DFT results

We ran r²SCAN+D3(BJ) on the (11-20) surface of Sr2RhGa (space group R3m) (4.3 Å film) and found that its surface energy is 0.7 J/m².
When an Ir$_\text{Co}$ center in Co$_3$CuMg$_2$O$_8$ (space group #160) (1 in 6) is calculated with r2SCAN meta-GGA, the lattice constant a is 5.774 Å, the lattice constant c is 14.30 Å, the mean distance from the doped site to its 6 nearest neighbours is 1.994 Å and the change in volume per atom is 2.844 %.
We ran WC on the (010) surface plane of Ag$_2$Cr$_2$S$_6$Si (space group #12) (10.2 Å film) (remark: not the ground state; doubtful: it includes the strain energy of another functional's geometry) and found that its surface energy is 0.8 J/m².
We ran vdW-DF-cx on In substituting for Ti in ZnTiN2 (space group Pna21) (1 in 8) (remark: doubtful: it includes the strain energy of another functional's geometry) and found that its substitution energy is 5.8 eV.
When BaZn2AlGa4 (space group Immm) is calculated with r2SCAN meta-GGA, the mean distance from Ga to its 2 nearest neighbours is 2.606 Å.
We ran DFT (PBEsol) on a S$_\text{N}$ center in Mn$_3$NSn (space group #221) (1 in 7) and found that its density of states within about 0.4 eV of the Fermi level is 0.976 states/eV per atom, its spin polarisation near the Fermi level is -14.48 %, its net spin moment of the cell is 17.93 μB and its largest spin moment on one atom is 0.880 μB.
We ran r2SCAN meta-GGA on Se substituting for P in Ba5Bi2P (space group P-1) (1 in 4) and found that its lattice constant a is 8.091 Å, its lattice constant b is 9.347 Å, its lattice constant c is 10.31 Å, its mean distance from the doped site to its 6 nearest neighbours is 3.301 Å and its change in volume per atom is -0.067 %.
We ran r²SCAN+SOC on a V$_\text{Pt}$ (q = 0) center (next to 7 Ag and 5 Pt) in Ag$_6$Pt$_5$ (space group #8) (33-atom cell, Ag-rich) (remark: doubtful: it includes the strain energy of another functional's geometry) and found that its formation energy is 1.3 eV.
When a Co$_\text{Ni}$ center in C$_2$InNb$_4$Ni (space group #187) (1 in 4) is calculated with r2SCAN meta-GGA, the lattice constant a is 3.139 Å, the lattice constant c is 13.61 Å, the mean distance from the doped site to its 6 nearest neighbours is 2.603 Å and the change in volume per atom is -0.278 %.
We ran r2SCAN meta-GGA on a neutral Hf vacancy in HfZrPd2Cu2Al2 (space group P-4m2) (32-atom cell) and found that its density of states within about 0.4 eV of the Fermi level is 0.457 states/eV per atom.
We ran r2SCAN meta-GGA on a sheet of As2Se3 and found that its electron affinity is 4.4 eV.
When Te substituting for I in Ba2AgO6I (space group R-3) (1 in 4) is calculated with DFT (PBEsol) (remark: doubtful), the net spin moment of the cell is 0.265 μB and the largest spin moment on one atom is 0.073 μB.
When ordered HfSe$_{1.5}$Te$_{0.5}$ (space group #156) is calculated with rVV10, the density of states within about 0.4 eV of the Fermi level is 0.191 states/eV per atom.
When a neutral In vacancy (site 3 of 3) in In3Ga2N5 (space group Cm) (30-atom cell, from the pure elements) is calculated with HSE06 hybrid DFT (remark: doubtful: it includes the strain energy of another functional's geometry), the formation energy is 6.3 eV.
When a neutral As vacancy in MgNi4As2 (space group P42/mnm) (28-atom cell, from the pure elements) is calculated with DFT-LDA (remark: doubtful: it includes the strain energy of another functional's geometry), the formation energy is 2.1 eV.
We ran r2SCAN meta-GGA on a neutral Ga vacancy (4-fold site) in La2CuZn4Ga3 (space group P-4m2) (30-atom cell, from the pure elements) and found that its formation energy is 1.8 eV.
When Pt$_5$Ta (space group #12) is calculated with EAM (force field), the volume is 16 Å³ per atom.
When the (11$\bar{2}$0) surface plane of AuH$_2$Li (space group #166) (7.8 Å film) is calculated with r²SCAN+D3(BJ)-ATM, the ionization energy is 4.9 eV.
When the (100) surface plane of V-phase AlSc$_2$Si$_2$ (13.1 Å film) is calculated with TM, the calculated band gap is 0.0 eV.
When AlCoMn (space group #129) is calculated with DFT (PBEsol), the density of states within about 0.4 eV of the Fermi level is 0.884 states/eV per atom, the spin polarisation near the Fermi level is -30.84 %, the shear modulus (Hill average) is 122.4 GPa, the Young's modulus (Hill average) is 306.5 GPa, the elastic constant C11 is 342.7 GPa and the elastic constant C12 is 120.9 GPa.
We ran DFT-LDA on a two-dimensional structure of S$_6$Sn$_2$Ti (space group #148) (1 layer) and found that its calculated smallest direct gap is 0.551 eV.
We ran r²SCAN+D3(BJ) on a V$_\text{O}$ (q = 0) center (site 1 of 2) in IrLa$_2$O$_2$P$_2$Rh (space group #115) (32-atom cell) and found that its density of states within about 0.4 eV of the Fermi level is 0.470 states/eV per atom.
When a Cd$_\text{Zn}$ (q = 0) center (site 3 of 5) in CdMgO$_7$Zn$_5$ (space group #160) (42-atom cell) is calculated with HSE06 hybrid DFT, the mean outward shift of the defect site's first shell of neighbours is 0.170 Å and the largest shift of a host atom is 0.175 Å.
We ran MACE-MPA-0 (machine-learned potential) on Fe$_4$Ga$_3$Ir$_2$Ru$_2$Ti$_4$Zn (space group #42) and found that its formation energy is -0.5 eV per atom.